DFT results

According to OFR2, ScHf2Fe9 intermetallic (space group R-3m) (remark: doubtful: it includes the strain energy of another functional's geometry) has a formation energy of -0.20 eV per atom. At the N12 level, ZrAgZn (space group P-62m) shows a formation energy of -0.07 eV per atom. As measured, CrB2 (P6/mmm) has a formation enthalpy of -31 kcal/mol (C32, hexagonal). At the RPA@PBEsol level, AlB2-type CrB2 (remark: doubtful: it includes the strain energy of another functional's geometry) shows a formation energy of -0.31 eV per atom. According to PBEsol, AuIn5 intermetallic (space group Cmmm) has a formation energy of -0.01 eV per atom. At the PBEsol level, V3Re4Si (vanadium rhenium silicide) (space group Pmmm) shows a formation energy of -0.34 eV per atom. At the SOGGA level, In2Al4As5Bi (space group P3m1) shows a formation energy of -0.15 eV per atom. At the SevenNet-0+D3(BJ) (machine-learned potential) level, CaS2C2O6Br6 (space group R-3) shows a formation energy of -0.99 eV per atom. According to r²SCAN, Zn2NiIr2MnTa2 (space group P-4m2) has a formation energy of -0.38 eV per atom. At the r²SCAN level, Cr2PtPdNi2 (space group P4/mmm) (remark: not the ground state; doubtful) shows a formation energy of 0.18 eV per atom. At the r²SCAN level, PbCuO2 (space group Cmmm) shows a formation energy of -0.80 eV per atom. At the HSE06 level, WPdNi6 intermetallic (space group P4/mmm) shows a formation energy of 0.10 eV per atom. At the PBEsol level, Pb2Hg3ZnS6 (lead mercury zinc sulfide) (space group P3m1) shows a formation energy of -0.28 eV per atom. At the SevenNet-l3i5+D3(BJ) (machine-learned potential) level, LuLaCl2Br4 (space group C2) shows a formation energy of -2.25 eV per atom. At the PET-OMat-S (machine-learned potential) level, TaCo intermetallic (space group Immm) shows a formation energy of -0.19 eV per atom. At the MACE-MPA-0 (machine-learned potential) level, Mo2CrPdN (molybdenum chromium palladium nitride) (space group P4/mmm) shows a formation energy of -0.18 eV per atom. When ZnAs2 (P21/c) is measured, the formation enthalpy is -10 kcal/mol (298 K). At the r²SCAN+D4 level, ZnAs2 (zinc arsenide) (space group Pa-3) (remark: doubtful: it includes the strain energy of another functional's geometry) shows a formation energy of 0.10 eV per atom.